First-principles data

We ran r2SCAN-L on tetragonal Ga2CdGeAs4 [I-42m] (remark: doubtful: the gap is so narrow that the bands may be inverted) and found that its directionally averaged hole effective mass (harmonic mean) is 0.056 m_0.
When trigonal VTa2SiC4 [P3m1] (cell parameters taken from Ta2NbSiC4) is calculated with PBEsol+DMFT, the maximum long-time d-shell magnetic moment in the paramagnetic phase is 0.311 μ_B, the instantaneous d-shell moment (maximum over sites) is 1.750 μ_B and the m*/m_band is 1.130.
We ran r2SCAN+D3(BJ) on Br3F [Cmc21] (at 6 GPa) and found that its electron effective mass is 0.37 m_0.
We ran DFT (r2SCAN) on monoclinic Hg6PbZnSe8 [Pm] (remark: doubtful: it includes the strain energy of another functional's geometry) and found that its formation energy is -0.3 eV atom⁻¹.
We ran SevenNet-0 (machine-learned potential) on orthorhombic CuRh2Pd2 [Cmcm] and found that its lowest ω_opt(Γ) (< 0 if imaginary) is 62.92 1/cm.
When monoclinic Mo12AlTi [P2/m] (at 6 GPa) is calculated with PET-OMAD-S (machine-learned potential), the V/N is 15 Å3/atom.
We ran DFT (r2SCAN) on rhombohedral AlIn6Sb7 [R3m] and found that its V/N is 34 Å3/atom.
When tetragonal AlCu3Ni [I4mm] (at 7.5 GPa) is calculated with DFT (r2SCAN), the change in cell volume is -4.107 %.
When monoclinic C3H5AuClN [P21/m] is calculated with rVV10, the bulk elastic modulus is 13 GPa.
We ran HSE06+D3(BJ) on monoclinic TiHf2S4Se2 [Cm] and found that its computed bandgap energy is 0.9 eV.
We ran DFT (PBEsol) on rhombohedral Al3InBAs5 [R3m] (remark: without LO-TO splitting) and found that its highest phonon wavenumber at q = 0 (without LO–TO splitting) is 611 1/cm.
When rhombohedral AlInO3 [R3c] ((10-10) plane strained biaxially by -1%) is calculated with GW (G₀W₀@HSE06), the computed bandgap energy is 4.8 eV.